First-principles data

Formula	Symmetry	System	Method	Remark	Result
wurtzite GaN with Be on 8.33% of the cation sites and Ge on 8.33% of the cation sites	-	stress-free, one quasi-random Ga40Be4Ge4N48 cell	DFT-PBEsol	not checked against measurements	static permittivity perpendicular to c (at fixed strain) 10.31; static permittivity along c (at fixed strain) 11.58
AlN(0001) with every outermost Al atom capped by NH2 or NH3 in a 3:1 ratio, after MoO2Cl2 reacts at N-H* to give N-MoO2Cl* and HCl	-	H2 adsorbed, supercell area of 1.00 nm²	r²SCAN+rVV10	not checked against measurements; the polar slab has an unscreened field; the precursor's own reaction is doubtful; the reference surface relaxed to a lower form	molecular adsorption energy (negative if bound) -0.09 eV
gas-phase ion-pair formation e⁻ + BMe(OEt) → B(OEt)⁺ + CH3⁻ + e⁻	-	-	B2GP-PLYP-D3(BJ)//ωB97X-D3(BJ)	not checked against measurements	thermochemical threshold energy at 0 K 11.04 eV
InGaZnO4 with an amorphous structure	-	O atom (bonded to 1 In, 1 Ga and 1 Zn; 2.29 Å from the defect) at interstitial H (charge -1; as a hydroxyl; nearest metals Ga at 2.5 Å, Ga at 2.7 Å, In at 2.7 Å, Zn at 2.7 Å and Ga at 2.8 Å)	LAK on r²SCAN geometries	such values missed their lab check; a learned potential made the glass; it may ionize in a larger cell; metals trap two of the electrons, and in HSE06 such forms are almost never as stable as charge +1; includes a lasting rearrangement of the glass	quadrupole coupling C_Q of ¹⁷O 4.46 MHz
NMe3 adsorbed on hydroxylated monoclinic ZrO2(-111), with 4.5 bridging OH per nm²	-	coverage 0.75 × 10¹⁴ cm⁻², molecular state	HSE06-D3//r²SCAN+rVV10	not checked against measurements	adsorption energy (negative if bound) -1.20 eV
threefold-coordinated Si atom bonded to two Si and one O, close to the interface of HfO2/SiO2 on Si(001)	-	0.5 Å into the Si from interface 4, the lower (001) face of Si against SiO2, total charge 0, reaction: Si-H → bare Si + H in a nearby bond	r²SCAN + transition-state theory with a kT/h prefactor	one path at one site in one model; the bonds that change differ from those named; the same calculation in HSE06 missed its lab check	log10 of the zero-point-corrected forward rate per second (at 125 °C) -21.4; log10 of the zero-point-corrected forward rate per second (at 400 °C) -7.2; log10 of the zero-point-corrected reverse rate per second (at 125 °C) 1.3; log10 of the zero-point-corrected reverse rate per second (at 400 °C) 6.3
Si2N2O	Cmc21	Al on Si's site next to interstitial H, charge 0, C1 symmetry, local vibrational mode: the 2nd highest of 2, mostly of atoms other than the defect's H, in a phonon gap	DFT-r2SCAN	its lab check passed, but had no case like this; may lie within the host's longitudinal optical band	harmonic wavenumber 813 cm-1; harmonic wavenumber (¹⁵N in place of ¹⁴N at an N 1.03 Å from the defect's H) 797 cm-1
the Si-terminated fluorite CoSi2(111) / 4 atomic planes of bcc Ta(110) / Si-terminated fluorite CoSi2(111) junction	-	listed from the bottom up, matched at 5:8:5 surface cells, strained by up to 1%, each crystal's close-packed rows turned from the last one's by 25° then 25°, the two leads aligned	DFT-r2SCAN	an idealized interface	net Bader charge per area of the lower CoSi2 -4.4 e/nm²; net Bader charge per area of the Ta 8.7 e/nm²; net Bader charge per area of the upper CoSi2 -4.4 e/nm²
a shorted capacitor of wurtzite AlN (0001) between C-ended TiC(111) electrodes	-	8 cation planes thick, rock-salt TiC strained to fit the film, abrupt single-domain model, planes counted from the interface that the polarization points away from	r²SCAN+rVV10	not checked against measurements	density of states at the Fermi level in cation plane 7 0.0011 per eV per cation; density of states at the Fermi level in cation plane 8 0.014 per eV per cation
RuF4 adsorbed on Ru/Si-terminated CsCl-type RuSi(110)	-	-	optB88-vdW//rev-vdW-DF2	the same calculation in rev-vdW-DF2 missed its lab check on binding energies	harmonic free energy of adsorption at 10 Pa (200 °C) -2.65 eV; harmonic free energy of adsorption at 10 Pa (300 °C) -2.34 eV; harmonic free energy of adsorption at 10 Pa (400 °C) -2.04 eV
hafnia	Pca21	point defect Mn_i, most stable configuration on the diffusion path	DFT-HSE06	a rival form or path lies close; not checked against measurements	relaxation volume (charge 0) 9.8 Å³
amorphous SiO2 with 4.1 OH groups/nm²	-	surface O atom (bonded to Si, and to Sn of the adsorbate; 0.4 Å below the adsorbate-free surface's top heavy atom; one of 3 alike) beside the adsorbed product of the step O-H* + (O)2Sn(NMe2)2* → (O)3Sn(NMe2)* + HNMe2 (earlier: Sn(NMe2)4 binds at O-H and loses NMe2 as HNMe2, then the grafted group loses NMe2 as HNMe2 to another O-H), at a coverage of 0.69/nm²	PBEsol ΔSCF on r²SCAN+rVV10 geometries	its lab check passed, but had no case like this; one small patch, and a learned potential made the glass; the surface is metastable, as it has a lower form; the product may have lower forms	core-level O 1s binding energy (from the vacuum level of the adsorbate-free surface, calibrated to one measured line) 537.40 eV; core-level O 1s binding-energy shift (relative to the substrate's own line) -0.76 eV
free-electron attachment to gas-phase Se(CF3) producing the atomic selenium anion and neutral CF3	-	-	r²SCAN-D4//ωB97X-D3(BJ)	not checked against measurements	thermochemical threshold energy at 0 K 0.53 eV
gaseous B(PH3)	-	name: (phosphine)boron	ωB97M-V without VV10//ωB97X-D3(BJ)	not checked against measurements; a ground state's spin is unsure	mean static electronic polarizability 9.05 Å³
B-doped tetragonal (P42/nmc) Hf0.5Zr0.5O2 with B on 12.5% of cation sites and compensating vacancies on 3.12% of O sites	-	fully relaxed Hf14Zr14B4O62 supercell, one special quasi-random structure	r²SCAN+rVV10	the tetragonal cell is distorted, and is tetragonal only on average; the cell is held, and may deform if free	mean Born effective charge of B 2.89 e; mean Born effective charge of Hf 5.15 e; mean Born effective charge of Zr 5.25 e; mean Born effective charge of O -2.54 e
amorphous Ga2O3	-	Ga atom (neighbours O at 1.85, 1.86 and 1.87 Å; H at 1.93 Å; nearest metal Ga at 2.71 Å; 1.65 Å from the defect) at an O vacancy holding one H (charge 0; as H on metal; the missing O was bonded to 3 Ga; nearest metals Ga at 1.6 Å, Ga at 1.8 Å, Ga at 2.0 Å, Ga at 3.2 Å and Ga at 3.4 Å)	HSE06 on r²SCAN geometries	a learned potential made the glass; this form is never the stable one in HSE06	net s spin on the atom (in its PAW sphere) 0.063 electrons; net p spin on the atom (in its PAW sphere) 0.064 electrons; net d spin on the atom (in its PAW sphere) 0.011 electrons